DFT results

tetragonal ordered Hg0.5Cd0.5C2N2S2 in I-4 (+3% [100] uniaxial strain) was studied in PBEsol, where its energy difference ΔE with respect to the unstrained lattice equals 0.973 meV atom⁻¹ and its stress along the uniaxial loading direction (positive for tension) equals 0.496 GPa.
tetragonal Cs2KMoBrF5 in I4mm ((001) plane strained biaxially by -3%) was studied in PBEsol, where its theoretical bandgap equals 1.5 eV.
monoclinic ordered CsK0.5Rb0.5AgSb in Pm was studied in PBEsol, where its ΔE_f equals -0.4 eV/atom.
Within r2SCAN, tetragonal TaCo2Al3 in P4/mmm is found to have a density of states within about 0.4 eV of the Fermi energy of 0.465 states/eV per atom and a highest zone-center phonon frequency of the computed cell of 408.6 cm⁻¹.
Within r²SCAN+D3(BJ), hexagonal ordered W0.25Mo0.75Se2 in P-6m2 (-0.75% [11-20] uniaxial strain) is found to have a mean ε_trans of 0.144 %.
Within AM05, hexagonal ZrAu3 in P63/mmc is found to have a density of states within about 0.2 eV of the Fermi energy of 0.665 states/eV per atom.
AgAuSn in F-43m was studied in SevenNet-0 (machine-learned potential), where its aggregate compressional wave velocity V_P equals 2.630 km s⁻¹, its polycrystalline transverse sound velocity equals 0.409 km s⁻¹ and its Debye temperature derived from elastic moduli equals 48.73 K.
Within MACE-MPA-0 (machine-learned potential), Z-phase TaCrN in P4/nmm (remark: without LO-TO splitting) is found to have a highest-frequency Γ mode without LO–TO splitting of 408 cm⁻¹.
Within HSE06, rhombohedral Tl6WO12 in R-3 (same cell size and shape as La6WO12) is found to have a theoretical minimum direct band gap of 1.361 eV.
tetragonal MnPb2 in I4/mcm (same cell size and shape as MnSn2) was studied in PET-OMat-S (machine-learned potential), where its highest zone-center phonon frequency of the computed cell equals 218.4 cm⁻¹.
Within r2SCAN, monoclinic Ir2Cu2Rh in C2/m is found to have an atomic volume of 13 Å³/atom.
monoclinic ZnInGaTe2Se2 in C2 was studied in rSCAN (remark: doubtful), where its electron band mass equals 0.14 mₑ.
trigonal AcCuTeO6 in P312 (shear strain of +3.6% between the [11-20] and [0001] directions) was studied in PBEsol0, where its magnetization M equals 0.2 μ_B/atom.
hexagonal ZrCu2Ge in P63/mmc was studied in WC, where its density of states within about 0.2 eV of the Fermi energy equals 0.171 states/eV per atom.
hexagonal Ta2W3N5 in P-6m2 was studied in PET-OMat-S (machine-learned potential), where its B_0 equals 339 GPa.
Within PBEsol on HSE06 bands+SOC, chalcopyrite ZnGeAs2 is found to have an orientation-averaged electron mobility at room temperature of 16300 cm2/V·s, a basal-plane electron mobility at room temperature of 15770 cm2/V·s, a μ_n (∥ c, T = 300 K) of 17370 cm2/V·s, a one-third of the trace of the hole mobility tensor at room temperature of 781.8 cm2/V·s, an in-plane (ab) hole mobility at room temperature of 652.0 cm2/V·s and a hole mobility μ_h along [001] at room temperature of 1041 cm2/V·s. In the lab, ZnGeAs2 (I-42d) shows a hole mobility of 23 cm²/(V s) (chalcopyrite) and a hole mobility of 23 cm²/(V s) (4e+18 carriers per cm³, p-type).
Within HISS, Ba2SnS4 in Ama2 is found to have an electron band mass of 0.48 mₑ.
RuNi in P-3m1 was studied in PBEsol+DMFT, where its largest local d moment surviving at long times in the paramagnet equals 0.199 Bohr magnetons, its largest instantaneous d-shell magnetic moment equals 1.575 Bohr magnetons and its quasiparticle mass enhancement equals 1.558.
tetragonal ordered Mg0.8Cd0.2S in I-4m2 was studied in LDA, where its theoretical minimum direct band gap equals 2.383 eV.
Within SevenNet-l3i5 (machine-learned potential), tetragonal YScCd in I4mm (remark: without LO-TO splitting) is found to have a highest-frequency Γ mode without LO–TO splitting of 152 cm⁻¹.
tetragonal ordered In0.25Ga0.25Al0.5N in I-4 (under biaxial strain of +3% in the (001) plane, other dimensions fixed) was studied in mBJ, where its theoretical minimum direct band gap equals 2.731 eV.
W2IrPt in Pmm2 was studied in PET-OMat-S (machine-learned potential), where its ΔE_f equals -0.3 eV/atom.
Within r2SCAN, cubic ordered Mn3In0.5Ga0.5C in Fm-3m is found to have an a of 8.050 angstrom, a calculated density of 6.854 g/cm3, a mean nearest-neighbour distance of 2.179 angstrom, a minimum first-shell coordination distance d_min of C of 2.012 angstrom and a d_max from C to its first coordination shell of 2.012 angstrom.
Within PBEsol, rhombohedral CdPb3Se3Te in R3m is found to have a lowest Γ-point phonon frequency excluding acoustic modes (imaginary reported as negative) of 32.00 cm⁻¹.